Formula & Space group & Case & Functional & Remark & Result & experiment \\
\hline
ordered CuIn0.5Al0.5S2 & I-4, no. 82 & Si substituting for Al (Si_Al) & HSE06 & further charges may be stable & transition level above valence band (+1/0) 2.03 eV; transition level below conduction band (+1/0) 0.03 eV & - \\
Cd7ZnTe8 & F-43m & interstitial Cd & HSE06 & further charges may be stable & transition level above valence band (+2/0) 1.33 eV; transition level below conduction band (+2/0) 0.27 eV & - \\
magnesium tellurite molybdate & P2_12_12, no. 18 & N substituting for O (N_O), site 4c at 0.23 0.17 0.21 & r²SCAN+rVV10 with HSE06 band edges & further charges may be stable & transition level above valence band (+3/+1) 0.99 eV; transition level below conduction band (+3/+1) 3.20 eV; transition level above valence band (+1/0) 1.24 eV; transition level below conduction band (+1/0) 2.96 eV; transition level above valence band (0/-1) 1.39 eV; transition level below conduction band (0/-1) 2.80 eV & - \\
diamond cubic Si & Fd-3m & As on Si's site & HSE06 & further charges may be stable & transition level above valence band (+1/0) 1.12 eV; transition level below conduction band (+1/0) 0.03 eV & Si (Fd-3m): defect level below the conduction band 0.054 eV (for As, donor, shallow), defect level below the conduction band 0.05 eV (for As, 298 K, donor) \\